First-principles data

* F48In8IrP7 (P-1), (110) surface plane: r²SCAN surface energy per unit area 0.1 J/m^2
* GeNV2 (P6_3/mmc), (20-21) surface plane: r²SCAN surface energy per unit area 1.6 J/m^2
* TiV2O6 (Cm), (101) surface: r2SCAN+U+rVV10 surface energy per unit area 1.0 J/m^2
* Se7Sn5 (C2/m), (100) surface plane: r²SCAN surface energy per unit area 0.1 J/m^2
* BaBi2Ga (I4/mmm), (114) surface plane: r2SCAN+rVV10 surface energy per unit area 0.5 J/m^2
* Nd2Se4Sr (I-42d), (100) surface plane, different surface termination: r2SCAN+rVV10 (remark: may be polar) surface energy per unit area 1.0 J/m^2
* CdGaSb3Sn (Imm2), (011) surface plane: r2SCAN+rVV10 surface energy per unit area 0.6 J/m^2
* AlFe5Mn2 (I4/mmm), (100) surface plane: r²SCAN surface energy per unit area 2.1 J/m^2
* orthorhombic perovskite NGO, (100) surface plane: r²SCAN surface energy per unit area 1.4 J/m^2
* FeLaO6Te (P-31c), (10-10) surface plane: r²SCAN surface energy per unit area 1.1 J/m^2
* AlNTi3 (Cmcm), (011) surface plane: LDA surface energy per unit area 2.3 J/m^2
* Au6InAl2 (C2/c), (10-1) surface: r2SCAN+rVV10 surface energy per unit area 1.1 J/m^2